First-principles data

According to r2SCAN+rVV10, the added Zr atom (originally bonded to 6 F) carrying 2 H (the surface has 2 F fewer) on β-ZrF4(100) with one added ZrF4 unit (1.54 nm² cell) has a q_Bader(Zr) of 2.68 e, a total net charge on the ligands (Bader) of -0.95 e, an outward relaxation of the Zr atom of -0.90 Å, a shortest zirconium–surface bond length of 2.11 Å and a number of bonds still linking the Zr atom to the surface of 5.
According to DD-PBE0, O-site F in amorphous In-Zn mixed oxide ([In]:[Zn] = 1:2) (at an O site originally bonded to Zn at 1.95 Å, In at 2.15 Å, In at 2.23 Å, Zn at 2.46 Å, In at 2.48 Å, Fermi level at the conduction band minimum, against ½F2 and ½O2) (remark: a learned potential made the glass; not checked against measurements; one site in one model) has a formation energy of the defect in the +1 charge state of -1.57 eV.
At the r2SCAN+rVV10//rev-vdW-DF2 level, SiH3Cl(ads) → SiH2Cl(ads) + H(ads) on Si-terminated NiSi2(111), CO-precovered at 7.8 nm⁻² (1.15 nm² cell) (remark: the same calculation in rev-vdW-DF2 missed its lab check on clean surfaces' barriers; the surface itself rearranges; the layer rearranges into a lower form than its reference; an adsorbed state may be short-lived; the layer has a lower arrangement that the search missed; counts from the reactant's rearranged layer; the layer is metastable) shows a forward activation barrier from the adsorbed reactant of 1.00 eV.
At the r2SCAN-D4/SMD//B3LYP-D4 level, H3PO4 attack on a Sc(OH)2(H2O)-NHSc(OH)2(H2O) cluster representing ScN with Sc–N bond rupture in aqueous medium (3 further explicit waters, etchant at 1 mol/L, a path on which the metal first binds the new group) (remark: this method missed its lab check; the metal has fewer neighbors than in many solids, so may react far more easily than its film; the metal may hold too few waters; ωB97M-V's barriers on metals are below measured ones; forms with a further bridge, which can be much lower, were left out) shows a Gibbs free energy barrier at 25 °C (largest rise from the reactants or any preceding minimum, including off-path minima) of 58.2 kJ mol⁻¹ and a base-10 logarithm of the per-bond Eyring rate in s⁻¹ at 25 °C and an etchant concentration of 1 mol L⁻¹ of 2.6.
According to r2SCAN+rVV10, a top Ni atom (originally bonded to 5 Cl) carrying 2 acnac (the surface has 2 Cl fewer; acnac = 4-iminopent-2-en-2-olate) on NiCl2(10-14) surface (1.44 nm² cell) has a q_Bader(Ni) of 1.19 e, a total net charge on the ligands (Bader) of -0.99 e, an outward relaxation of the Ni atom of 0.33 Å, a shortest nickel–surface bond length of 2.40 Å and a number of bonds still linking the Ni atom to the surface of 3.
At the r2SCAN level, Ti diffusion along the Σ9 (221)[1-10] symmetric tilt grain boundary in fcc Ir (remark: this method missed its lab check) shows a substitutional Ti energy relative to the most stable Ti site there of 0.00 eV, an energy of the Ti–vacancy pair on the Ir lattice sites above the Ti ground-state configuration there of 1.22 eV and a Ti interstitial(cy) energy relative to the Ti ground-state configuration there of 2.83 eV.
According to r2SCAN+rVV10, RuO4 adsorbed on fluorinated bixbyite In2O3(111), with 3.4 bridging F per nm² (coverage 0.56 per nm², intact) (remark: not checked against measurements) has an adsorption energy E_ads (negative = exothermic) of -1.03 eV.
At the HSE06 level, a Si atom (bonded to 4 O at 1.59 to 1.64 Å; 4.6 Å from the defect's centre; 5.4 Å into the amorphous SiO2 from the other interface) at interstitial H (charge +1; 4.8 Å into the amorphous SiO2 from the interface) in a stack of SiO2 on Si(001) under 1.5% biaxial compression (remark: one small model of the interface) shows a ground-state IAO charge of Si of 1.86 e.
According to HISS, N on O's site in Cu2O [Pn-3m] (net spin 2 μB at charge +1 and 1 μB at charge 0) (remark: such values missed their lab check) has a vertical emission energy for recombination of a conduction band electron with the defect in charge state +1 of 2.68 eV and an optical ionization energy (vertical) for hole detrapping from charge +1 of 0.18 eV.
At the PBEsol on HSE06 geometries level, the complex formed by a magnesium substitutional on aluminum and a carbon substitutional on nitrogen in w-AlN (charge +1, spin 1/2, about C1 symmetry, nucleus: Al with 3 N at 1.85 to 1.90 Å and 1 C at 2.25 Å, 2.25 Å from the atom with the most spin) (remark: this charge is never the stable one; the isotropic part lacks core polarization) shows an isotropic hyperfine parameter a for ²⁷Al of 31.8 MHz and an axial part b of the aluminum-27 hyperfine interaction (A∥ = A_iso + 2b) of 6.42 MHz.
At the PBEsol on HSE06 geometries level, the complex formed by a tin substitutional on hafnium and a nitrogen substitutional on oxygen in monoclinic HfO2 (charge +2, spin 1/2, on the O site with 3 Hf at a mean 2.08 Å, about C1 symmetry, nucleus: Hf with 7 O at 2.03 to 2.25 Å, 3.08 Å from the atom with the most spin) shows a spin density integrated over the atom's Voronoi cell of 0.012 electrons.
According to PBEsol ΔSCF on r2SCAN+rVV10 geometries, a C atom (in a molecule with no bond to the surface; bonded to H, C and N; one of 2 alike) of intact adsorbed 1,3-dimethylimidazol-2-ylidene on hydroxylated α-Al2O3(0001) surface with 15.3 bridging OH groups per nm² (coverage 0.73 per nm²) has a C 1s BE (vs. E_vac of the adsorbate-free surface, one-point calibration to experiment) of 290.69 eV.